Computed values

bare Ge(100), with buckled dimers (p(2×2)), surface Ge atom (bonded to 3 Ge, and to Si of the adsorbate; 0.5 Å below the adsorbate-free surface's top heavy atom) beside reacted SiI4 (split into I2Si (on Ge) and 2 × I (on Ge)), coverage 0.78 per nm² by r²SCAN ΔSCF on r²SCAN+rVV10 geometries (remark: its lab check passed, but had no case like this; a 3p hole stands in for the 3d one; other products may be lower) → Ge 3d5/2 core-level binding energy (CLBE, from the surface's pre-adsorption vacuum level, aligned to one measured peak) 33.56 eV, germanium 3d5/2 core-electron binding energy shift (ΔCEBE) from the same level in the substrate -0.24 eV, Ge 3d5/2 XPS shift due to initial-state effects, measured from the substrate's own peak -0.26 eV, final-state relaxation term in BE(Ge 3d5/2) − BE(substrate Ge 3d5/2) 0.02 eV